r2SCAN predicts that ordered Sn$_{0.375}$Ge$_{0.375}$Si$_{0.25}$ (P3m1) has a D(E) averaged from about 0.4 eV below to about 0.4 eV above E$_{F}$ of 0.057 states/eV per atom.
When Cu2MgO3 (Pmmn) is measured, the ordered moment is 0.32 μB (for Cu). revPBE+D3(BJ) predicts that güggenite (Cu$_{2}$MgO$_{3}$) has a D(E) averaged from about 0.4 eV below to about 0.4 eV above E$_{F}$ of 0.372 states/eV per atom, a spin polarization near E$_{F}$ of 6.44 % and a maximum atom-resolved spin moment of 0.108 μB.
PBEsol predicts that Ti$_{2}$CN (R$\bar{3}$m) has a D(E) averaged from about 0.4 eV below to about 0.4 eV above E$_{F}$ of 0.321 states/eV per atom.
PBEsol predicts that Ge substituting for P in Ca2Sc2CP2 (P-6m2) (25% Ge) has a D(E) averaged from about 0.4 eV below to about 0.4 eV above E$_{F}$ of 0.286 states/eV per atom.